Simulation summary

When B$_{6}$N$_{3}$SbP$_{2}$ in #157 is calculated with r2SCAN+SOC (remark: doubtful: the cell and its end members may not have kept one structure), the mixing enthalpy with respect to P3m1 B$_{2}$NP and P3m1 B$_{2}$NSb is 45.92 meV per atom.